First-principles data

r2SCAN gives TlCu₂O₂ (No. 74) a formation energy per atom of -0.67 eV per atom.

r²SCAN+U predicts that Nb₂WO₇F (No. 65) has a formation energy per atom of -2.75 eV per atom.

r2SCAN predicts that K2BiF5 (Pnma) has a formation energy per atom of -2.84 eV per atom.

r2SCAN gives HfAu₄Zn₃ (No. 123) a formation energy per atom of -0.30 eV per atom.

r2SCAN predicts that cesium praseodymium sulfate (CsPr(SO₄)₂) (No. 52) has a formation energy per atom of -2.27 eV per atom.

r2SCAN gives BaPdP₂ (No. 63) a formation energy per atom of -0.88 eV per atom.

r²SCAN+rVV10 gives CoNb₃Se₈ (No. 25) a formation energy per atom of -0.79 eV per atom.

r2SCAN predicts that Pd₃RhTe₂ (No. 72) has a formation energy per atom of -0.24 eV per atom.

r2SCAN gives BaCu₂Ga₃ (No. 191) a formation energy per atom of -0.27 eV per atom.

r²SCAN+rVV10 gives AgCdInS₃ (No. 8) a formation energy per atom of -0.61 eV per atom.

r2SCAN predicts that La₆Si₇Br₃ (No. 59) has a formation energy per atom of -1.21 eV per atom.

r2SCAN predicts that CaAl2O(BO3)2 (R32) has a formation energy per atom of -3.06 eV per atom.

r²SCAN+rVV10 gives C₂₄H₃₀N₄NiO₂ (No. 2) a formation energy per atom of -0.10 eV per atom.

r²SCAN+U predicts that Ag₂Cu₂F₅ (No. 74) has a formation energy per atom of -1.42 eV per atom.

r2SCAN gives SrIr₄Si₃ (No. 123) a formation energy per atom of -0.80 eV per atom.

r2SCAN predicts that MgTiNi₄ (No. 216) has a formation energy per atom of -0.29 eV per atom.